Calculated properties

* Ba3SrAu4 (space group Im-3m), neutral Au vacancy, 32-atom cell: HSE06 density of states within about 0.4 eV of the Fermi level 0.657 states/eV per atom
* cubic ScNi4Au (space group No. 216): HSE06 density of states within about 0.4 eV of the Fermi level 0.515 states/eV per atom